Task: estimate the DFT-LDA result for WRe<sub>3</sub> (P-6m2).
Answer: electronic density of states near the Fermi level (within about 0.4 eV) 0.973 states/eV per atom

Task: estimate the LAK result for rock-salt ZrN.
Answer: electronic density of states near the Fermi level (within about 0.4 eV) 0.329 states/eV per atom

Q: What does revTPSS give for TiVSi<sub>2</sub> (Immm)?
A: The electronic density of states near the Fermi level (within about 0.4 eV) is 0.627 states/eV per atom.

Task: estimate the LAK result for anti-rutile Ti<sub>2</sub>N.
Answer: electronic density of states near the Fermi level (within about 0.4 eV) 0.454 states/eV per atom

Task: estimate the DFT-LDA result for eta-AuSn<sub>4</sub> (Ccce).
Answer: electronic density of states near the Fermi level (within about 0.4 eV) 0.466 states/eV per atom

Q: What does DFT (PBEsol) give for CrFe (P4/nmm) (2/2 superlattice) (remark: not the ground state)?
A: The electronic density of states near the Fermi level (within about 0.4 eV) is 1.109 states/eV per atom, the spin polarisation of the electronic states near the Fermi level is 22.20 %, the maximum atom-resolved spin moment is 1.910 μB, the direction-averaged ω<sub>p</sub> is 5.607 eV, the in-plane Drude plasma frequency is 5.721 eV and the ω<sub>p</sub> ∥ c is 5.373 eV.

Task: estimate the r2SCAN meta-GGA result for VCoCuAl (P4mm).
Answer: electronic density of states near the Fermi level (within about 0.4 eV) 0.619 states/eV per atom, spin polarisation of the electronic states near the Fermi level 18.73 % and maximum atom-resolved spin moment 0.867 μB

Task: estimate the DFT (PBEsol) result for PdPtGeSi (P21) (2 + 2 superlattice).
Answer: electronic density of states near the Fermi level (within about 0.4 eV) 0.302 states/eV per atom

Task: estimate the DFT-LDA result for NiCuAl (I4mm).
Answer: electronic density of states near the Fermi level (within about 0.4 eV) 0.454 states/eV per atom

Task: estimate the DFT (PBE) result for HfZrCN (P3m1) (1/1 superlattice).
Answer: electronic density of states near the Fermi level (within about 0.4 eV) 0.320 states/eV per atom

Q: What does DFT (PBEsol) give for MoAlN<sub>2</sub> (P3m1)?
A: The electronic density of states near the Fermi level (within about 0.4 eV) is 0.621 states/eV per atom.

Q: What does r2SCAN meta-GGA give for SrPtAs (P63/mmc)?
A: The electronic density of states near the Fermi level (within about 0.4 eV) is 0.499 states/eV per atom.